Computed values

1. monoclinic CsPuF5 in #15: DFT (r2SCAN) m*h,∥c 17 m_0
2. triclinic GdPSe3S in #2: r²SCAN+rVV10 hole mass 2° off the (010) normal 1.1 m_0, effective mass of holes at an angle of 19° to [101] 2.1 m_0, effective mass of holes at an angle of 23° to [10−1] 11 m_0
3. monoclinic C7H19Cl2N3OPtS in #9: r²SCAN+rVV10 mh* normal to the bc plane 22 m_0, hole effective mass along [010] 42 m_0
4. hexagonal LaZn3As3 in #176: r²SCAN+rVV10 in-plane (ab) hole effective mass 0.57 m_0, m*h,∥c 0.13 m_0
5. GeAs2O4 in P21/c: DFT (r2SCAN) m* of holes at 4° from the c-axis 1.1 m_0, hole effective mass along [010] 2.9 m_0, mh* (4° from a*) 7.7 m_0
6. monoclinic AgGeSbO5 in #15: DFT (r2SCAN) mh* (2° from a*) 4.5 m_0, hole effective mass along [010] 6.0 m_0, m* of holes at 2° from the c-axis 22 m_0
7. tetragonal RbKIn2Cl8 in #82: r²SCAN+rVV10 in-plane (ab) hole effective mass 4.3 m_0
8. triclinic K2ReBrCl6 in #1: r²SCAN+rVV10 effective mass of holes at an angle of 13° to [10−1] 32 m_0, hole effective mass at 27° from the a axis 44 m_0
9. tetragonal Cu4TiTe4 in #121: DFT (r2SCAN) in-plane (ab) hole effective mass 1.1 m_0, m*h,∥c 1.9 m_0
10. rhombohedral Y3Ag3SnS8 in #166: DFT (r2SCAN) in-plane (ab) hole effective mass 0.73 m_0, m*h,∥c 0.56 m_0
11. Cr(OH)F in P212121: r²SCAN+U m*h,∥c 8.0 m_0, hole effective mass along [010] 12 m_0, effective mass of holes in the a direction 17 m_0
12. monoclinic Mg2BeCl6 in #15: r²SCAN+rVV10 mh* (14° from a*) 4.1 m_0, hole effective mass along [010] 7.5 m_0, m* of holes at 14° from the c-axis 9.5 m_0